DFT results

| Compound | Symmetry | Case | Method | Remark | Result | experimental value |
|---|---|---|---|---|---|---|
| CuMnSb | I-4m2 | -2% biaxial strain in the (001) plane | DFT-PBE | - | density of states within about 0.4 eV of the Fermi level 0.386 states/eV per atom; largest spin moment on one atom 3.926 μB; energy relative to the unstrained cell 4.512 meV/atom; mean in-plane stress, positive in tension -1.858 GPa | unstrained CuMnSb (cubic, F-43m): ordered moment = 3.9 μB (for Mn, 4.2 K) |
| Be12Mn intermetallic | I4/mmm | keeping the Be12Ti lattice | DFT-PBEsol | - | density of states within about 0.4 eV of the Fermi level 0.201 states/eV per atom; spin polarisation near the Fermi level -21.93 %; largest spin moment on one atom 2.064 μB | - |
| thiospinel CuIr2S4 | Fd-3m | - | DFT (r2SCAN) | doubtful | density of states within about 0.4 eV of the Fermi level 0.487 states/eV per atom | - |
| Hf2VNb3N6 (hafnium vanadium niobium nitride) | P3m1 | - | SCAN | - | density of states within about 0.4 eV of the Fermi level 0.492 states/eV per atom | - |
| ordered WRuGe0.5Si3.5 | Pm | - | DFT (r2SCAN) | - | density of states within about 0.4 eV of the Fermi level 0.209 states/eV per atom | - |
| Fe9PtNi2 intermetallic | P4/mmm | pressurized to 5 GPa | WC | - | density of states within about 0.4 eV of the Fermi level 1.224 states/eV per atom; spin polarisation near the Fermi level -23.37 %; largest spin moment on one atom 2.485 μB | - |
| Ba2LaFe3O9 (barium lanthanum iron oxide) | P-3m1 | pressurized to 10 GPa | DFT-PBE | - | density of states within about 0.4 eV of the Fermi level 0.288 states/eV per atom; spin polarisation near the Fermi level -45.64 %; largest spin moment on one atom 2.755 μB | - |
| Mo9PtCoCu intermetallic | P4mm | - | PW91 | - | density of states within about 0.4 eV of the Fermi level 0.849 states/eV per atom; spin polarisation near the Fermi level -3.24 %; largest spin moment on one atom 0.470 μB | - |
| Hf3NbTi2N6 (hafnium niobium titanium nitride) | C2/m | - | DFT-PBEsol | - | density of states within about 0.4 eV of the Fermi level 0.411 states/eV per atom | - |
| CoSn3 | P42/mnm | - | TPSS | - | density of states within about 0.4 eV of the Fermi level 0.897 states/eV per atom; spin polarisation near the Fermi level -32.69 %; largest spin moment on one atom 0.820 μB | - |
| TiCoNi3Si10 (titanium cobalt nickel silicide) | R3m | - | DFT (r2SCAN) | - | density of states within about 0.4 eV of the Fermi level 0.261 states/eV per atom | - |
| NiO | P4/nmm | on the lattice of SnO | rev-vdW-DF2 | - | density of states within about 0.4 eV of the Fermi level 0.893 states/eV per atom; spin polarisation near the Fermi level -44.79 %; largest spin moment on one atom 0.912 μB | unstrained NiO (rock salt, Fm-3m): ordered moment = 2 μB (for Ni) |
| Nb4Pd3P8 | P-4m2 | at 6 GPa | DFT-PBEsol | - | density of states within about 0.4 eV of the Fermi level 0.407 states/eV per atom | - |
| Ti3W3Al2C4 | P-3m1 | -2.25% biaxial strain in the (10-10) plane | DFT (LDA) | - | density of states within about 0.4 eV of the Fermi level 0.346 states/eV per atom | - |
| CoNi4Si10 | R-3m | at 9 GPa | LAK | - | density of states within about 0.4 eV of the Fermi level 0.170 states/eV per atom | - |
| LiTi8O13 (lithium titanium oxide) | R-3 | pressurized to 4 GPa | GFN1-xTB (tight binding) | - | density of states within about 0.4 eV of the Fermi level 0.955 states/eV per atom | - |
| Ru4Pt2NiAl7 intermetallic | P4mm | -1.6% [110] uniaxial strain | WC | - | density of states within about 0.4 eV of the Fermi level 0.448 states/eV per atom | - |
| ordered Hf0.5Ti0.5MoSi4 | Pm | +1.6% biaxial strain parallel to (100) | DFT (r2SCAN) | - | density of states within about 0.4 eV of the Fermi level 0.379 states/eV per atom; energy relative to the unstrained cell 5.803 meV/atom; mean in-plane stress, positive in tension 3.898 GPa | - |
| PtBi2 | P31m | - | r²SCAN+rVV10 | - | density of states within about 0.4 eV of the Fermi level 0.386 states/eV per atom | - |
| Mg2CdWTe6 (magnesium cadmium tungsten telluride) | Pmmn | - | SCAN | - | density of states within about 0.4 eV of the Fermi level 0.483 states/eV per atom | - |
| C14 HfAl2 | P6_3/mmc | - | r²SCAN+rVV10 | - | density of states within about 0.4 eV of the Fermi level 0.312 states/eV per atom | - |
| Fe7Co5Ni2 intermetallic | Cmmm | +2.25% [100]/[001] shear strain | DFT-PBE | - | density of states within about 0.4 eV of the Fermi level 0.942 states/eV per atom; spin polarisation near the Fermi level -67.31 %; largest spin moment on one atom 2.804 μB; energy relative to the unstrained cell 2.143 meV/atom; shear stress 2.673 GPa | - |
| ordered Na0.5Li0.5Mn2S4 | F-43m | - | DFT (r2SCAN) | doubtful | density of states within about 0.4 eV of the Fermi level 0.436 states/eV per atom; spin polarisation near the Fermi level 57.65 % | - |
| CaAgCoAs2 (calcium silver cobalt arsenide) | I-4m2 | -1.5% (001) biaxial strain, out-of-plane dimension fixed | AM05 | - | density of states within about 0.4 eV of the Fermi level 0.715 states/eV per atom; largest spin moment on one atom 1.052 μB | - |
| Nb3WO8 (niobium tungsten oxide) | P2/m | -1% [010] uniaxial strain | DFT-PBE | - | density of states within about 0.4 eV of the Fermi level 0.443 states/eV per atom; uniaxial stress, positive in tension -2.833 GPa | - |
| Ni7Ge2Si2 | P3m1 | - | DFT (r2SCAN) | - | density of states within about 0.4 eV of the Fermi level 0.495 states/eV per atom | - |
| WNb3S7Se | P3m1 | -0.5% biaxial strain in the (0001) plane | GFN1-xTB (tight binding) | - | density of states within about 0.4 eV of the Fermi level 0.764 states/eV per atom; energy relative to the unstrained cell 0.293 meV/atom; mean in-plane stress, positive in tension -0.756 GPa | - |
| ZnGa4 | Ccce | - | DFT-PBE | - | density of states within about 0.4 eV of the Fermi level 0.382 states/eV per atom | - |
| Ti5V2C2N5 | R3m | -1.5% biaxial strain parallel to (0001) | DFT-PBE | - | density of states within about 0.4 eV of the Fermi level 0.444 states/eV per atom; energy relative to the unstrained cell 7.679 meV/atom; mean in-plane stress, positive in tension -8.775 GPa | - |
| Tl5GaBi6 intermetallic | I4/mmm | - | DFT-PBEsol | doubtful | density of states within about 0.4 eV of the Fermi level 0.525 states/eV per atom | - |
| Pb2Si6CGe7 | P3m1 | pressurized to 0.5 GPa | DFT-PBE | - | density of states within about 0.4 eV of the Fermi level 0.200 states/eV per atom | - |
| NiPdRh4S8 (nickel palladium rhodium sulfide) | F-43m | pressurized to 1.5 GPa | DFT-PBEsol | - | density of states within about 0.4 eV of the Fermi level 0.606 states/eV per atom | - |